Computed values

| formula | space group | case | functional | remark | result |
|---|---|---|---|---|---|
| GeSi2N4 | Cc | neutral germanium-on-silicon antisite (GeSi) (site 2 of 2), 28-atom supercell, referenced to the pure elements | GGA-PBEsol | - | formation enthalpy 2.23 eV |
| Au4O3S3 | C2 | (100) surface, 8.6 Å film | DFT-LDA | - | electron affinity (EA) 5.88 eV |
| (110)-oriented BNbO4 surface | I41/amd | 8.9 Å slab | PET-OMAD-S (machine-learned potential) | - | γ_surf 1.42 J/m2 |
| ordered Ga0.5Al1.5O3 | R3 | neutral aluminum vacancy (VAl) (site 3 of 3), supercell size: 40 atoms | GGA-PBEsol | - | average outward movement of the atoms coordinating the defect site 0.155 Å; maximum host-atom displacement 0.178 Å |
| PtSnS2Se2 | P3m1 | phosphorus incorporated on the selenium sublattice (PSe) (site 1 of 2), 1 of 8 replaced | RPBE | doubtful: the moment doesn't fit the electron count, so bands are partly filled on this k-mesh | total magnetization of the cell 0.778 Bohr magnetons; largest on-site spin moment 0.086 Bohr magnetons |
| AgP2VSe6 | C2 | nanosheet, number of layers: 2 | PBE+D3(BJ) | - | largest on-site spin moment 1.833 Bohr magnetons |
| Ti2SiGe | Pmmm | neutral Ti vacancy (site 1 of 2), 32-atom cell, from the pure elements | PET-OMat-S (machine-learned potential) | - | formation enthalpy 1.88 eV |
| Mg4GeSiO8 | P3m1 | neutral oxygen self-interstitial (O_i), 28-atom supercell, referenced to the pure elements | PW91 | doubtful: it includes the strain energy of another functional's geometry | formation enthalpy 1.72 eV |
| SnVSe4 | P2/m | - | DFT-LDA | doubtful: it includes the strain energy of another functional's geometry | formation energy -0.48 eV per atom |
| WMo | Cmme | - | RPBE | - | electronic density of states near the Fermi level (within about 0.4 eV) 0.534 states/eV per atom |
| Ga2AlSb3 | Imm2 | (010) surface, 19.5 Å film | RPBE | - | theoretical smallest direct gap 1.032 eV |
| (110)-oriented ordered NiGe0.5Si0.5 surface | Pmm2 | 4.6 Å slab | r²SCAN | - | electronic density of states near the Fermi level (within about 0.2 eV) 0.376 states/eV per atom |
| ordered GeTe0.75Se0.25 | R3m | - | r²SCAN | - | c33 30.63 GPa; c44 29.41 GPa; highest zone-center phonon frequency of the computed cell 179.1 1/cm; excess enthalpy over a mechanical mixture of R3m GeTe and R3m GeSe 10.29 meV per atom; Poisson's ratio νH in the Hill approximation 0.218; longitudinal sound velocity vl (polycrystalline) 3.328 km s⁻¹ |
| (11-20)-oriented rhombohedral lithium niobate surface | R3c | 10.3 Å slab | GGA-PBEsol | - | IP 6.99 eV |
| Ni2CoSi6 | P-3m1 | germanium incorporated on the silicon sublattice (GeSi) (next to 3 Co, 1 Ni and 6 Si), 1 of 24 replaced | GGA-PBEsol | - | electronic density of states near the Fermi level (within about 0.4 eV) 0.217 states/eV per atom |
| manganese ditelluride | Pa-3 | arsenic incorporated on the tellurium sublattice (AsTe), 1 of 16 replaced | GGA-PBEsol | not the ground state | a 6.419 Å; average nearest-neighbor distance at the 4-coordinate dopant site 2.604 Å; relative change in volume per atom 6.259 % |
| HfC | P63/mmc | - | GGA-PBE | - | electronic density of states near the Fermi level (within about 0.2 eV) 0.087 states/eV per atom |
| BiSc2SbSe2Te4 | - | sheet | PET-OMAD-S (machine-learned potential) | - | mixing energy relative to isostructural BiSb3Se2Te4 and BiSc3Se2Te4 sheets 4.665 meV per atom |
| Ba2F2BrCl | P4mm | Se substituting for Cl, 1 in 4 | PBE+D3(BJ) | - | theoretical widest band gap in the vicinity of the Fermi level 4.099 eV; theoretical gap between the highest occupied and lowest unoccupied levels 0.147 eV |
| tetragonal potassium hexafluoroantimonate | P42/mcm | - | SevenNet-0 (machine-learned potential) | - | mean atomic volume 17.6 Å3/atom |
| HgCd2S3 | P3m1 | neutral cadmium vacancy (VCd) (site 1 of 4), supercell size: 36 atoms | GGA-PBEsol | doubtful | total magnetization of the cell 0.445 Bohr magnetons; largest on-site spin moment 0.078 Bohr magnetons |
| MoTaC2 | P-6m2 | neutral tantalum vacancy (VTa), 36-atom supercell, referenced to the pure elements | GGA-PBEsol | - | formation enthalpy 5.02 eV |
| (10-10)-oriented cesium hexafluorozirconate surface | P-3m1 | 16.1 Å slab | HSE06@PBE | - | IP 9.03 eV |
| Pd3Cu | I4/mmm | (100) surface, 7.6 Å film | GGA-PBEsol | - | average nearest-neighbor distance 2.641 Å; film thickness (nucleus to nucleus) 5.674 Å; separation of the closest pair of atoms 2.601 Å |
| WTaO4 | Pmmm | - | r²SCAN | - | crystallographic density Dx 10.36 g/cm3; average nearest-neighbor distance 1.991 Å; a 2.774 Å; length of lattice vector b 7.035 Å; unit-cell edge length c 7.041 Å; mean bond length at the W site for 6-fold coordination 2.037 Å |
| In2SbI | P63mc | sheet, 2 layers | HSE06@PBE | doubtful | electron affinity (EA) 3.75 eV |
| ordered Hf0.2Ti0.8Se2 | P-3m1 | neutral titanium vacancy (VTi) (site 2 of 2), 45-atom supercell, referenced to the pure elements | PET-OMAD-S (machine-learned potential) | doubtful: it includes the strain energy of another functional's geometry | formation enthalpy 5.92 eV |
| D022 niobium trialuminide | - | zirconium incorporated on the niobium sublattice (ZrNb), 1 of 9 replaced | GGA-PBE | - | electronic density of states near the Fermi level (within about 0.4 eV) 0.186 states/eV per atom |
| Mo2WS3Se3 | Cm | - | GGA-PBE | doubtful | effective mass of electrons 0.63 m₀ |
| (0001)-oriented Mo3NaSe3 surface | P63/m | 11.2 Å slab | MACE-MPA-0+D3(BJ) (machine-learned potential) | - | γ_surf 1.25 J/m2 |
| β-PtI2 | P21/c | (010) surface, 17.0 Å film | RPBE | - | electron affinity (EA) 4.85 eV |
| Ir9Ce2La | R3m | - | GGA-PBEsol | - | mean atomic volume 17.7 Å3/atom |